DFT results

Task: estimate the HSE06-D3(BJ)//r2SCAN+rVV10 result for the reaction Ru(dmbd)(CO)2* + H2 → Ru(dmbd)(CO)(H2)* + CO on amorphous MoO3 with 4.1 OH per nm² (a model of molybdenum's native oxide), carrying the product of Ru(dmbd)(CO)3 → Ru(dmbd)(CO)2* + CO (simulation cell cross-section 1.46 nm²) (remark: not checked against measurements; from a constrained structure, not a true saddle; its electronic state is in doubt; one patch of a glass that a learned potential made; the precursor's own reaction is doubtful).
Answer: activation energy from the adsorbed state 1.08 eV and saddle-point energy relative to the isolated reactants 0.84 eV

Q: What does rev-vdW-DF2//r2SCAN+rVV10 give for the reaction C7H18NSi* + H2 → SiMe3(NEt2) + H* at a full inhibitor layer of (diethylamino)trimethylsilane (bound by SiMe3(NEt2) → SiC7H18N* + ½ H2; 1.9 per nm²) on bare Ru(0001) slab (simulation cell cross-section 1.57 nm²) (remark: r2SCAN+rVV10 missed its lab check on layers' densities and losses; includes a rearrangement of the surface; the adsorbed molecule has a nearly broken bond; the saddle covers only part of the step)?
A: The activation energy from the adsorbed state is 0.06 eV.

Q: What does rev-vdW-DF2//r2SCAN+rVV10 give for the reaction [C6H6N]* + Mo(MeCp)(CO)2(NO) → [C6H6N]Mo(MeCp)(CO)(NO)* + CO (Mo(MeCp)(CO)2(NO) = dicarbonyl(methylcyclopentadienyl)(nitrosyl)molybdenum) at a full inhibitor layer of aniline (bound by aniline → C6H6N* + ½ H2; 4.5 per nm²), less one molecule per cell, on pristine (100) surface of TiN (simulation cell cross-section 1.78 nm²) (remark: not checked against measurements; from a constrained structure, not a true saddle; its electronic state is in doubt)?
A: The activation energy from the adsorbed state is 1.84 eV.

Task: estimate the rev-vdW-DF2//r2SCAN+rVV10 result for the reaction Ru(PhEt)(Et-chd) → Ru(PhEt)* + Et-chd (Ru(PhEt)(Et-chd) = (1-ethyl-1,4-cyclohexadiene)(ethylbenzene)ruthenium) on hydrogen-terminated 4H-SiC(0001) surface with one H bonded to each topmost Si (simulation cell cross-section 0.98 nm²) (remark: r2SCAN+rVV10 missed its lab check on barriers; a lower path may exist; a structure isn't fully relaxed; crowded by its periodic images; on the hexagonally stacked one of this polytype's two terraces; the saddle may be that of another motion).
Answer: activation energy from the adsorbed state 1.80 eV and saddle-point energy relative to the isolated reactants 1.09 eV

Task: estimate the r2SCAN+rVV10 result for the reaction O-H* + SiH3(nBu) → O-SiH2(nBu)* + H2 (SiH3(nBu) = butylsilane) on amorphous HfO2 surface bearing 6.7 OH groups per nm² (simulation cell cross-section 1.19 nm²) (remark: this method missed its lab check on barriers; a lower path may exist; one patch of a glass that a learned potential made).
Answer: activation energy from the adsorbed state 1.13 eV and saddle-point energy relative to the isolated reactants 0.28 eV

Task: estimate the optB88-vdW//r2SCAN+rVV10 result for the reaction N-H* + Cu(dmap)2 → N-Cu(dmap)* + Hdmap (Cu(dmap)2 = bis(1-dimethylamino-2-propoxo)copper) on amorphous Si3N4 with 4.3 NH2 and 4.3 NH per nm² (2.33 nm² cell) (remark: r2SCAN+rVV10 missed its lab check on barriers; its edge-sharing tetrahedra may be unusually reactive; one patch of a glass that a learned potential made; the slab has a lower form).
Answer: activation energy from the adsorbed state 0.74 eV and saddle-point energy relative to the isolated reactants -0.74 eV

Task: estimate the optB88-vdW//r2SCAN+rVV10 result for the reaction RuO4 → RuO4* (between the inhibitors) at a full inhibitor layer of thiophene (bound by thiophene → C4H3S* + ½ H2; 4.7 per nm²) on bare Cu(111) slab (simulation cell cross-section 1.48 nm²) (remark: not checked against measurements; the adsorbed precursor is ionized, so this holds only at about one per cell; the inhibitors move aside, over an unknown barrier; the top may be a constrained point on the way into the layer).
Answer: activation energy from the adsorbed state 0.55 eV

Q: What does HSE06-D3(BJ)//r2SCAN+rVV10 give for the reaction Ru(EtCp)* + H2 → RuH* + EtCpH on Si(100)-(2×1), with one H on each dimer atom, carrying the product of Si-H* + Ru(EtCp)(dmpd) → Si-Ru(EtCp)* + Hdmpd (simulation cell cross-section 1.18 nm²) (remark: not checked against measurements; the reference surface relaxed to a lower form; the saddle may be that of another motion)?
A: The activation energy from the adsorbed state is 0.42 eV, the saddle-point energy relative to the isolated reactants is 0.13 eV and the greatest barrier out of a local minimum on the reaction path is 1.01 eV.

Q: What does optB88-vdW//r2SCAN+rVV10 give for the reaction Ru(acac)(CO)2* + H2 → RuH(CO)2* + Hacac on amorphous WO3 with 4.1 OH per nm² (a model of tungsten's native oxide), carrying the product of O-H* + Ru(acac)2(CO)2 → O-Ru(acac)(CO)2* + Hacac (1.46 nm² cell) (remark: not checked against measurements; a lower path may exist; one patch of a glass that a learned potential made; the precursor's own reaction is doubtful)?
A: The activation energy from the adsorbed state is 1.59 eV and the saddle-point energy relative to the isolated reactants is 1.48 eV.

Q: What does rev-vdW-DF2//r2SCAN+rVV10 give for the reaction Ru(acac)2* + H2 → RuH(acac)* + Hacac on amorphous Ta2O5 with 4.7 OH per nm², carrying the product of O-H* + Ru(acac)3 → O-Ru(acac)2* + Hacac (simulation cell cross-section 1.27 nm²) (remark: not checked against measurements; a higher saddle may lie on the way; an unconfirmed saddle; one patch of a glass that a learned potential made; the slab has a lower form)?
A: The activation energy from the adsorbed state is 1.39 eV.

Task: estimate the r2SCAN+rVV10 result for the reaction MoH(C5H5)2* + H2 → MoH2(C5H5)* + CpH on Cu2O(100) with 5.6 bridging OH per nm² (a model of copper's native oxide), carrying the product of MoCp2H2 → MoH(C5H5)2* + H* (1.43 nm² cell) (remark: not checked against measurements).
Answer: activation energy from the adsorbed state 2.04 eV, saddle-point energy relative to the isolated reactants 1.94 eV, reaction energy with the products still adsorbed, referenced to the separated reactants 0.53 eV, reaction energy including product desorption, relative to the separated reactants 1.69 eV and by-product desorption energy 1.16 eV

Task: estimate the optB88-vdW//r2SCAN+rVV10 result for the reaction O-H* + MoO2(acac)2 → O-MoO2(acac)* + Hacac (MoO2(acac)2 = bis(acetylacetonato)dioxomolybdenum) at a full inhibitor layer of bis(dimethylamino)dimethylsilane (bound by SiMe2(NMe2)2 + H* → SiC4H12N* + C2H7N; 1.8 per nm²) on amorphous Al2O3 surface bearing 7.2 OH groups per nm² (simulation cell cross-section 1.11 nm²) (remark: not checked against measurements; a higher saddle may lie on the way; an unconfirmed saddle; crowded by its periodic images; one patch of a glass that a learned potential made; the slab has a lower form).
Answer: activation energy from the adsorbed state 0.80 eV

Task: estimate the optB88-vdW//r2SCAN+rVV10 result for the reaction Mo(CO)3(cht·H)* + H2 → Mo(CO)2(cht·H)(H2)* + CO on methylated amorphous SiO2 (a model of SiOCH), with 2.8 Si-CH3 and 1.4 OH per nm², carrying the product of O-H* + Mo(cht)(CO)3 → O-Mo(CO)3(cht·H)* (simulation cell cross-section 1.45 nm²) (remark: not checked against measurements; an unconfirmed saddle; one patch of a glass that a learned potential made; the ligand could probably leave far faster unaided; the precursor's own reaction is doubtful; the slab may have a lower form).
Answer: activation energy from the adsorbed state 0.88 eV and saddle-point energy relative to the isolated reactants 0.77 eV

Q: What does RPBE//r2SCAN+rVV10 give for the reaction C4H10O3P* + H2O → BuPO3H2 + OH* at a full inhibitor layer of butylphosphonic acid (bound by BuPO3H2 → PC4H10O3* + H*; 3.8 per nm²) on bare C54-TiSi2(001) (1.57 nm² cell) (remark: r2SCAN+rVV10 missed its lab check on layers' densities and losses; includes a rearrangement of the surface; the saddle may be that of another motion; the slab has a lower form)?
A: The activation energy from the adsorbed state is 0.65 eV.

Task: estimate the optB88-vdW//r2SCAN+rVV10 result for the reaction Y(MeCp)3 → C18H20Y* + H* (by C-H scission; Y(MeCp)3 = tris(methylcyclopentadienyl)yttrium) on bare W(110) slab (simulation cell cross-section 1.13 nm²) (remark: r2SCAN+rVV10 missed its lab check on barriers; crowded by its periodic images; the adsorbed molecule has a nearly broken bond).
Answer: activation energy from the adsorbed state 0.20 eV

Q: What does r2SCAN+rVV10 give for the reaction Cl* + Si3H8 → H* + SiH(SiH3)2Cl on Si0.5Ge0.5(100)-(2×1), with one Cl on each dimer atom (1.22 nm² cell) (remark: this method missed its lab check on barriers; one random arrangement of the alloy)?
A: The activation energy from the adsorbed state is 1.42 eV and the saddle-point energy relative to the isolated reactants is 1.10 eV.

Task: estimate the HSE06-D3(BJ)//r2SCAN+rVV10 result for the reaction MoCl5 → MoCl4* + Cl* on Ge(100)-(2×1), with one H on each dimer atom (1.28 nm² cell) (remark: r2SCAN+rVV10 missed its lab check on barriers; a lower path may exist; an electron probably moves on adsorption; its electronic state is in doubt).
Answer: activation energy from the adsorbed state 0.86 eV

Q: What does rev-vdW-DF2//r2SCAN+rVV10 give for the reaction Mo(PhEt)2 → Mo(PhEt)* + PhEt (Mo(PhEt)2 = bis(ethylbenzene)molybdenum) on wurtzite CoO(0001) with 5.7 bridging OH per nm² (a model of cobalt's native oxide) (1.40 nm² cell) (remark: r2SCAN+rVV10 missed its lab check on barriers; a lower path may exist; this method nearly closes the oxide's gap)?
A: The activation energy from the adsorbed state is 0.82 eV and the saddle-point energy relative to the isolated reactants is -0.08 eV.

Task: estimate the r2SCAN+rVV10 result for the reaction Ru(acac)2(CO)2 → C12H13O6Ru* + H* (by C-H scission; Ru(acac)2(CO)2 = bis(acetylacetonato)dicarbonylruthenium) on bare Mo(110) slab (simulation cell cross-section 1.54 nm²) (remark: this method missed its lab check on barriers; a lower path may exist; the adsorbed molecule has a nearly broken bond).
Answer: activation energy from the adsorbed state 0.48 eV

Q: What does rev-vdW-DF2//r2SCAN+rVV10 give for the reaction C6H9* + H2O → hexyne + OH* at a full inhibitor layer of 3-hexyne (bound by hexyne → C6H9* + ½ H2; 3.0 per nm²) on bare Pt(111) (1.67 nm² cell) (remark: r2SCAN+rVV10 missed its lab check on layers' densities and losses)?
A: The activation energy from the adsorbed state is 1.76 eV, the saddle-point energy relative to the isolated reactants is 1.53 eV, the reaction energy with the products still adsorbed, referenced to the separated reactants is 0.54 eV, the reaction energy including product desorption, relative to the separated reactants is 2.28 eV and the by-product desorption energy is 1.74 eV.

Task: estimate the r2SCAN+rVV10 result for the reaction MoO2Br* + H2 → MoHO2* + HBr on disordered RuO2 layer on Ru(0001), with 3.8 OH per nm² (a model of ruthenium's native oxide), carrying the product of O-H* + MoO2Br2 → O-MoO2Br* + HBr (1.57 nm² cell) (remark: not checked against measurements; one patch of a glass that a learned potential made).
Answer: activation energy from the adsorbed state 1.42 eV, saddle-point energy relative to the isolated reactants 1.32 eV, reaction energy with the products still adsorbed, referenced to the separated reactants 1.06 eV, reaction energy including product desorption, relative to the separated reactants 1.42 eV and by-product desorption energy 0.37 eV